Calculated properties

Calculations on ScCuOSe (No. 129) with HSE06 yield a calculated minimum direct band gap of 2.41 eV.
With HSE06, we obtain for ScAlO3 (Pnma) a calculated band gap E$_g$ of 6.19 eV.
Calculations on the (100) face of NiGdO$_2$ (No. 12) with r²SCAN+U yield an ionisation energy of 3.42 eV.
Calculations on Pd$_2$NiO$_3$ (No. 66) with r²SCAN+U yield a modulus of rigidity of 43 GPa and a modulus of elasticity of 120 GPa.
Calculations on Ca$_2$GeTeO$_7$ (No. 74) (start: r²SCAN, carriers: holes) with G0W0 from r²SCAN yield a m$_h$* (G0W0, lightest direction) of 1.08 m₀, a G₀W₀ quasiparticle hole mass in the direction of largest mass of 5.89 m₀, an assured valence-band density of states effective mass in the G0W0 approximation of 3.17 m₀, a G0W0 Fermi surface complexity factor for holes of 2.5 and an assured G₀W₀ valence-band complexity factor of 2.5.
Calculations on CsSbP$_2$O$_7$ (No. 5) with HSE06 yield a calculated minimum direct band gap of 5.86 eV and a bandgap calculated with spin–orbit coupling (SOC) of 5.76 eV.
With r2SCAN, we obtain for Sr3Ir2O8 (P-62c) a magnetization M of 0.00 μB per atom.
With r²SCAN+U, we obtain for the (110) face of Ni$_3$Pb$_2$O$_8$ (No. 12) (spin polarization neglected) a γ$_{surf}$ of 0.84 J m-2.
Calculations on the (110) face of MnLi$_2$F$_4$ (No. 91) with r²SCAN+U yield a γ$_{surf}$ of 0.51 J m-2.
With phonons alone in PBEsol, at 300 K, we obtain for Os$_3$VB$_8$ (No. 194) an electronic mean free path ℓ at T = 300 K of 14.8 nm.
Calculations on CoPtSn4 (P4/mmm) with r2SCAN yield a magnetization M of 0.00 μB per atom.
With r²SCAN+rVV10, we obtain for In$_6$ZnHg$_2$P$_5$S$_4$ (No. 119) a B$_0$ of 64 GPa.
With r2SCAN, we obtain for Ti$_2$ScLiO$_6$ (No. 146) (temperature: 300) a lattice contribution to the thermal conductivity at 300 K, maximized over direction (Boltzmann equation, r2SCAN functional) of 5.81 W/mK, an isotropic average of the lattice thermal conductivity tensor at 300 K without isotopic disorder (phonon Boltzmann equation, r2SCAN meta-GGA) of 5.54 W/mK, a Γ$_{4ph}$/Γ$_{total}$ of heat-carrying phonons at 300 K (r2SCAN, BTE) of 8.0 %, a mean free path above which phonons carry half of the heat at 300 K (Boltzmann transport, r²SCAN) of 31.9 nm, a κ$_L$ along a at 300 K (BTE, r2SCAN) of 5.81 W/mK and a lattice contribution to the thermal conductivity along b at 300 K (Boltzmann transport, r2SCAN meta-GGA) of 5.81 W/mK.
Calculations on Ag3Hg2In (P2/c) with PBEsol yield a modulus of rigidity of 23 GPa and a modulus of elasticity of 65 GPa.
Calculations on Th$_2$YH$_6$ (No. 71) (spin-orbit: if heavy) with Ziman's formula (on r²SCAN's electron-phonon coupling, with PBEsol's spin-orbit correction) yield a phonon-limited TCR at 300 K (r2SCAN, including any SOC correction) of 0.420 % per K.
With r2SCAN, we obtain for Ag$_2$FeMn$_2$ (No. 129) a product of bulk resistivity and electron mean free path of 17.6 10⁻¹⁶ Ω m², a best-axis ρλ product of 12.9 10⁻¹⁶ Ω m², a highest ρλ among the transport axes of 64.6 10⁻¹⁶ Ω m² and a spin polarization of the current (negative for minority spin) of 0.00 %.
Calculations on germanium(II) selenide (No. 36) with HSE06, on the structure from r²SCAN+D4, of the electrons alone, at long wavelengths yield a Δn (HSE06) of 0.922 and an index of refraction calculated with HSE06 of 4.595. In the lab, GeSe (Pnma) shows a refractive index of 4.25 (at 589 nm).
Calculations on Cs$_3$AsTe$_3$ (No. 160) with r²SCAN+rVV10 yield a modulus of rigidity of 8 GPa and a modulus of elasticity of 19 GPa.
With r²SCAN+rVV10, we obtain for Zn$_2$HgAg$_2$ (No. 107) a B$_0$ of 100 GPa.
With r2SCAN, we obtain for SnTi$_3$O$_8$ (No. 115) a conduction-band effective mass of 0.80 m₀.
With r²SCAN+U, we obtain for CuAg$_3$O$_4$ (No. 15) a modulus of rigidity of 27 GPa and a modulus of elasticity of 74 GPa.
With HSE06, we obtain for Ta$_3$LaO$_6$ (No. 182) a calculated band gap E$_g$ of 2.12 eV.
With Boltzmann equation in PET-MAD, on a structure that the potential relaxed and DFT didn't, we obtain for GaLa$_3$Po$_6$ (No. 36) (temperature: 300) a direction-averaged lattice thermal conductivity at 300 K from the phonon BTE with a machine-learning interatomic potential of 1.00 W/mK, a BTE-calculated κ$_{latt}$ in the direction of easiest heat flow at 300 K (ML interatomic potential) of 1.11 W/mK, a lattice thermal conductivity along the least conductive direction at 300 K (BTE, machine-learned potential) of 0.89 W/mK, an anisotropy factor κ$_{lat}$(max)/κ$_{lat}$(min) at T = 300 K from the BTE with MLIP force constants of 1.25, a mean phonon thermal conductivity κ$_{ph}$ at 300 K for isotopically pure material (Boltzmann transport, machine-learned force field) of 1.00 W/mK and a MLIP-BTE average phonon linewidth normalized by frequency at 300 K of 2.00 %.
Calculations on the (010) face of Ta$_2$AlGaNa$_4$O$_{10}$ (No. 26) with r2SCAN yield an ionisation energy of 6.09 eV.
Calculations on the (110) face of AlZn$_{10}$La (No. 141) with r2SCAN yield a γ$_{surf}$ of 1.09 J m-2.
With PBEsol, we obtain for SrPo$_4$Te$_3$ (No. 221) a B$_0$ of 49 GPa.
Calculations on nitrosyl fluoride (No. 62) with r²SCAN+rVV10 yield a modulus of rigidity of 7 GPa and a modulus of elasticity of 16 GPa.
Calculations on AlBeZr (No. 187) with r²SCAN+rVV10 yield a median-to-maximum ratio of the plasma frequencies along the three principal axes of 0.54, a fraction of incident solar radiation absorbed by a flat surface of 49 %, a visible light transmittance of a film 10 nm thick of 29 %, a −Re(ε)/Im(ε) at a wavelength of 633 nm of 0.00, a spectral reflectance at 633 nm of 49 % and a reflectivity difference ΔR between polarisations at λ = 633 nm of 11 points.
With r2SCAN, we obtain for Al$_3$NiSc$_3$Ge$_2$ (No. 189) (spin-orbit: if heavy) a phonon contribution to the resistivity at T = 300 K along the best-conducting axis of 29.66 uOhm cm, a ratio of the resistivity along the least conductive direction to that along the most conductive of 1.67, a Ziman resistivity ρ$_e$-ph at T = 77 K (r²SCAN plus SOC correction, if any) of 3.52 uOhm cm, a phonon-limited TCR at 300 K (r2SCAN, including any SOC correction) of 0.390 % per K, a τ$_{Drude}$ (300 K, r2SCAN, SOC-corrected where applicable) of 13.8 fs and a ħω_p (r2SCAN, incl. any SOC correction) of 3.22 eV.
With r2SCAN, we obtain for the (221) face of Ga$_3$LaBaO$_7$ (No. 35) a γ$_{surf}$ of 1.05 J m-2.
Calculations on Na$_2$Ge$_3$P$_3$ (No. 12) with r²SCANh yield a formation energy per atom of -0.29 eV atom⁻¹.
With r²SCAN, with independent particles, we obtain for ReW$_3$C$_4$ (No. 187) an extinction coefficient k of the film at 365 nm of 2.23 and a 365 nm refractive index (RI) of the film of 3.92.